First-principles data

crystal, space group, system, method, remark, formation energy [eV]
Y₂GeI₂, #166, "neutral native I interstitial, relative to the pure elements, supercell of 35 atoms", LDA, doubtful: it includes the strain energy of another functional's geometry, 1.04
MgHgI4, P21/m, "neutral I vacancy (site 3 of 4), 24-atom cell, from the pure elements", PBE+D3(BJ), -, 2.38
YFe₄Al₈, #139, "neutral Fe antisite on the Al site (14-fold site), relative to the pure elements, supercell of 26 atoms", PBEsol, -, 0.90
ScIn₂AlO₆, #146, "neutral vacant Al site, relative to the pure elements, supercell of 40 atoms", SevenNet-l3i5+D3(BJ) (machine-learned potential), -, 11.62
Ni₂GeO₄, #227, "neutral H in an interstitial position, relative to the pure elements, supercell of 28 atoms", PBEsol, -, 0.99
GaAl6P7, Cm, "neutral Al vacancy (site 5 of 6), 42-atom cell, from the pure elements", r2SCAN, -, 5.43
ordered CdS₀.₅Se₀.₅, #156, "neutral vacant Cd site (next to 3 S and 1 Se), relative to the pure elements, supercell of 36 atoms", r²SCAN+rVV10, doubtful: it includes the strain energy of another functional's geometry, 4.11
ordered Mg₀.₅Cd₀.₅In₂O₄, #216, "neutral vacant O site (next to 1 Cd and 3 In), relative to the pure elements, supercell of 28 atoms", RPBE, doubtful: it includes the strain energy of another functional's geometry, 2.94
La5Sn3, P63/mcm, "neutral H interstitial, 32-atom cell, La-rich", LDA, doubtful: it includes the strain energy of another functional's geometry, -1.00
Be₂₄HfMn, #12, "neutral Hf antisite on the Be site (site 6 of 10), relative to the pure elements, supercell of 26 atoms", MACE-MPA-0 (machine-learned potential), -, 0.76
TiTaAl₆, #123, "neutral vacant Ta site, relative to the pure elements, supercell of 32 atoms", PET-MAD-S 1.6 (machine-learned potential), -, 2.15
ordered Si₂.₂₅Ge₀.₇₅N₄, #1, "neutral vacant N site (site 7 of 16), relative to the pure elements, supercell of 28 atoms", LDA, -, 5.03